First-principles data

When an Im-3m Ta(110)/Cmcm SnSe(010) stack is calculated with r2SCAN+rVV10, the smallest cross-interface atomic separation is 2.53 Å and the interface dipole is 0.716 eV.